LaAgZn2 (space group Fm-3m), neutral Zn vacancy, 32-atom cell, from the pure elements | r2SCAN+rVV10+SOC (remark: doubtful) | formation energy: 0.60 eV
PtAl4Si (space group R-3m), (10-10) surface, 7.3 Å film | N12 (remark: doubtful: it includes the strain energy of another functional's geometry) | surface formation energy: 1.42 J m⁻²